DFT (PBEsol) run on CoNiRuSi6 [P3m1, no. 156], +3% (0001) biaxial strain, out-of-plane dimension fixed (remark: doubtful) finished: energy relative to the unstrained cell = 26.00 meV/atom